Calculated properties

## Zn15PdO16 (space group P1), (12-1) surface
r2SCAN meta-GGA results
surface energy σ: 1.03 J m-2

## Bi2Pm (space group Pnma), (112) slab
r2SCAN meta-GGA results
surface energy σ: 0.52 J m-2

## Gd2SeBr2 (space group R-3m), (0001) slab
r2SCAN+D4 results
surface energy σ: 0.09 J m-2

## Sc5GeS5 (space group C2/m), (101) slab
r2SCAN meta-GGA results
surface energy σ: 0.69 J m-2

## SnMn3C (space group Pm-3m), (310) slab
r2SCAN meta-GGA results
surface energy σ: 1.47 J m-2

## Fe4MnHf (space group F-43m), (331) slab
r2SCAN meta-GGA results
surface energy σ: 2.45 J m-2

## sapphire (Al2O3), (01-15) slab
r2SCAN meta-GGA results
surface energy σ: 2.26 J m-2
experimental value: Al2O3 (R-3c): mean surface energy 1 J/m² (from equilibrium with liquid nickel, sessile drop)

## Mo2AgTmO8 (space group P2/c), (011) slab
r2SCAN meta-GGA results
remark: perhaps lowered by a distortion
surface energy σ: 0.43 J m-2

## tetragonal TiCaO3 perovskite, (100) slab
r2SCAN+rVV10 results
surface energy σ: 1.37 J m-2

## TlBC4N4 (space group I4_1/a), (213) slab
r2SCAN+rVV10 results
surface energy σ: 0.22 J m-2

## fcc Fe (space group Fm-3m), (331) slab
r2SCAN meta-GGA results
surface energy σ: 2.43 J m-2
experimental value: Fe (γ, Fm-3m): mean surface energy 2.1 J/m² (polycrystal)

## Nb3Ga (space group P42/n), (100) surface
DFT (PBEsol) results
surface energy σ: 2.29 J m-2